Calculated properties

At the DFT (PBEsol) level, ordered Ge₀.₅Sn₂.₅N₄ [I4̄] (remark: doubtful: the gap is so narrow that the bands may be inverted) shows a mh* (harmonic average over directions) of 1.658 m0.
According to DFT (PBE), Sc₅GaN₆ [C2/m] (+3% shear strain between [001] and [010]) (remark: doubtful: the gap is so narrow that the bands may be inverted) has a mh* (harmonic average over directions) of 0.364 m0.
At the DFT (PBEsol) level, CdZnTi2O6 [R3] (+1% biaxial strain in the (0001) plane) (remark: doubtful) shows a mh* (harmonic average over directions) of 1.839 m0.
According to DFT (PBEsol), La₂PbS₄ [I4̄2d] (-2.4% biaxial strain in the (110) plane, other dimensions held) has a mh* (harmonic average over directions) of 0.740 m0, a total energy per atom referenced to zero strain of 15.88 meV/atom and an average in-plane stress (tensile positive) of -4.742 GPa.
At the DFT (r2SCAN) level, BaTeF6 [Fdd2] (+1% uniaxial strain along [010]) (remark: doubtful) shows a mh* (harmonic average over directions) of 4.621 m0.
At the MS2 level, LaScO₃ [R3̄c] (on the lattice of LaLuO3) shows a mh* (harmonic average over directions) of 0.901 m0.
At the vdW-DF-cx level, ordered AlAs₀.₅Sb₀.₅ [P4̄m2] shows a mh* (harmonic average over directions) of 0.191 m0, an isotropic shear modulus μ (Hill approximation) of 32.49 GPa, a Young's modulus (Voigt–Reuss–Hill average) of 82.38 GPa, an elastic constant C11 of 110.2 GPa and an elastic constant C12 of 23.71 GPa.
At the revPBE level, Cd2Zn2SeSTe2 [P3m1] shows a mh* (harmonic average over directions) of 0.254 m0.
At the DFT (PBE) level, ordered PbZr₀.₅Ti₀.₅O₃ [Pmm2] (+3.38% shear strain between [100] and [001]) (remark: doubtful) shows a mh* (harmonic average over directions) of 0.582 m0.
At the DFT (r2SCAN) level, Sn9Si3O16 [C222] (-3% biaxial strain in the (001) plane) shows a mh* (harmonic average over directions) of 1.296 m0, a total energy per atom referenced to zero strain of 16.00 meV/atom and an average in-plane stress (tensile positive) of -6.531 GPa.
At the PBE+D3 level, double perovskite Cs2AgSbBr6 [Fm-3m] shows a mh* (harmonic average over directions) of 0.367 m0, an isotropic shear modulus μ (Hill approximation) of 11.52 GPa, a Young's modulus (Voigt–Reuss–Hill average) of 30.18 GPa, an elastic constant C11 of 44.33 GPa and an elastic constant C12 of 17.54 GPa.
At the DFT (r2SCAN) level, Sr₂ZrSnO₆ [I4/m] (+0.75% biaxial strain in the (001) plane) (remark: doubtful) shows a mh* (harmonic average over directions) of 2.178 m0.